r2SCAN ΔSCF on HSE06 geometries gives a Si atom (bonded to 3 O at 1.62 to 1.65 Å and 1 Si at 2.32 Å; 1.3 Å from the defect's centre; 5.2 Å into the amorphous SiO2 from the interface) at an O vacancy (charge 0; 6.2 Å into the amorphous SiO2 from the interface) in a stack of monoclinic HfO2(001) film on an amorphous SiO2 substrate (remark: atoms' shifts narrowly missed their lab check; one small model of the interface; the frozen core made Si's shifts 12% too large in test molecules) a Si 2p core-level shift relative to the same atom in the defect-free structure of -0.72 eV. HSE06 hybrid DFT predicts that a Pd dopant on an As site (PdAs) in alpha-arsenic triselenide (4e Wyckoff site, 3 Se neighbours, mean distance 2.42 Å) has a closest palladium–selenium distance, charge state +1 of 2.43 Å, a displacement of Pd from the lattice site in charge state +1 of 0.55 Å, a closest palladium–selenium distance, charge state 0 of 2.44 Å, a displacement of Pd from the lattice site in charge state 0 of 0.47 Å, a closest palladium–selenium distance, charge state -1 of 2.43 Å and a displacement of Pd from the lattice site in charge state -1 of 0.40 Å. RPBE//r2SCAN+rVV10 gives the reaction O-Zr(NMe2)3* → O-ZrH(NMe2)2* + MeN=CH2 (β-hydride elimination; following O-H* + Zr(NMe2)4 → O-Zr(NMe2)3* + HNMe2; the grafted Zr is bonded to two O of the surface) on hydroxylated m-ZrO2(-111) surface with 4.5 nm⁻² of bridging OH (periodic cell with a 1.33 nm² cross section) (remark: not checked against measurements) an activation energy of 2.04 eV, a reverse activation energy relative to the adsorbed products of 0.23 eV and an effective barrier with desorption included (largest climb from any state to a later one along the reaction path) of 2.04 eV. HSE06 on r2SCAN+rVV10 geometries gives vacancy-compensated Y-doped Pca2₁ HfO2, Y on 6.25% of cation sites and vacancies on 1.56% of O sites (ε = -1% (biaxial), (111) film, Hf30Y2O63 SQS supercell, uniform P reversal, spacer and polar layers trading places) a computed E_gap (at the transition state) of 5.4 eV. rev-vdW-DF2 gives an ordered monolayer of the phosphonic acid C6H6F9O3P (R-PO(OH)2 → RPO3H* + H*, R = 1H,1H,2H,2H-perfluorohexyl, H* on a surface anion) on pristine (101) face of TiO2 in the anatase structure (coverage 3.45 molecules nm⁻², 2 per surface cell) a gauche defect count of the molecular tails of 0 per cell, an average number of bonds anchoring the adsorbate to the surface of 1.5 per molecule and an average O(molecule)–Ti(surface) bond distance of 2.00 Å. GGA-PBEsol predicts that ruthenium at the coincidence-site-lattice interface between copper (111) and tantalum-terminated rock-salt TaN(111) (one solute atom per 0.72 nm², with TaN strained -2.3% and -2.3% to fit a 13:9 surface-cell match at 13.9° rotation) (remark: the same calculation in r2SCAN missed its lab check; an idealized interface, with no sites tried inside the TaN; the partner has distorted; the conductor would break within itself first) has an effect of solute on work of separation, per solute atom, Rice-Wang (positive = cohesion-enhancing, negative = embrittling), TaN-side fracture surface carrying the solute of -0.11 eV. harmonic transition-state theory on optB88-vdW//rev-vdW-DF2 gives 1,3-CHD* → cyclo[CH2CHCHCHCHCH]* + H* on the Cu(111) surface (chd: 1,3-cyclohexadiene) (remark: the same calculation in rev-vdW-DF2 missed its lab check on barriers) a log10 kf(200 °C) in s⁻¹ of 4.9, a log10 kf(300 °C) in s⁻¹ of 6.2, a log10 kf(400 °C) in s⁻¹ of 7.2, a log₁₀(k_−1/s⁻¹), reverse step, per site with θ = 1 for each reacting adsorbate, T = 300 °C of 7.4 and a log10 of the reactive sticking probability at 300 °C of -3.8. r2SCAN+rVV10 predicts that the etch step COF2(g) → COF (on 1 N) + F (on 1 Si) (COF2 breaking its C-F bond) on bare (10-10) surface of β-Si3N4 (periodic slab with a lateral area of 1.32 nm²) has a shift in the cell's outward dipole moment in the adsorbed-product state, referenced to the surface before the step of -0.25 e Å. LC-ωPBE-D3(BJ)/SMD//B3LYP-D4 gives the aqueous Si–Ge oxidation reaction between H2O2 and the SiF3–Ge(SiH3)3 molecular cluster model of SiGe (3 more waters included explicitly, 1 mol dm⁻³ etchant, oxidation proceeds stepwise) (remark: this method missed its lab check; ωB97M-V's barriers for Ge and SiGe are far above those from measured etch rates) a Δ‡G at 25 °C (greatest increase from the reactants or any preceding local minimum) of 74.1 kJ/mol and a log10(k_Eyring/s⁻¹) per bond at 25 °C with 1 mol/L etchant of -0.2. r2SCAN meta-GGA gives hydrogen interstitial close to the amorphous HfO2/amorphous Al2O3 interface (amorphous Al2O3 layer, 1.1 Å away from interface 1, bonded to 1 oxygen when the charge is +1, and to 1 aluminum and 1 hafnium when it is -1) (remark: one site in one model; shallow levels aren't counted; its depth differs with its charge) a stable charge state at the VBM of amorphous HfO2 of 1 e and a defect charge state with the Fermi level at the conduction band edge of amorphous HfO2 of -1 e. LAK on r2SCAN geometries gives an O atom (bonded to 1 In, 2 Ga and 1 Zn; 2.75 Å from the defect) at an O vacancy with one H 2.6 Å away (charge -1; as H on metal; the missing O was bonded to 1 In, 1 Ga and 1 Zn; the metals nearest to the vacant site are In at 1.5 Å, Ga at 1.6 Å, Ga at 2.6 Å, Ga at 3.5 Å and Ga at 3.6 Å) in amorphous InGaZnO4 (remark: such values missed their lab check; a learned potential made the glass; the structure isn't a minimum in HSE06; metals trap two of the electrons, and in HSE06 such forms are almost never as stable as charge +1) an oxygen-17 quadrupolar coupling C_Q of 2.48 MHz. r2SCAN meta-GGA gives As on Si's site near the interface of SiO2 on Si0.75Ge0.25(001) strained to Si (1.2 Å into the amorphous SiO2 from interface 1, at a site bonded to 4 O, Fermi level at the VBM of Si0.75Ge0.25, against grey As and Si) (remark: one site in one model; includes a wider rearrangement of the stack; not checked against measurements) a formation energy of the defect with charge q = +1 of 5.42 eV and a formation energy of the defect with charge q = 0 of 5.48 eV.